DFT results

Formula	Space group	Case	Method	Remark	Result
Ca3BiN	P63/mmc	(10-10) surface	r²SCAN+rVV10	may be polar	γ_surf 1.05 J/m²
alpha-samarium metaborate	-	-	r²SCAN	-	highest zone-centre vibrational wavenumber excluding the longitudinal-optical (LO) shift 1445 1/cm; Raman shift of the strongest line from 120 to 400 cm⁻¹ 365 1/cm; differential Raman cross-section per unit volume of the most intense peak between 120 and 400 cm⁻¹ 19.8 10⁻⁹ per cm and steradian; area of the most intense Raman band in the 120–400 cm⁻¹ range as a percentage of the full-spectrum area 14 %; total Raman scattering efficiency in the 120–400 cm⁻¹ range (excluding LO modes) 59.1 10⁻⁹ per cm and steradian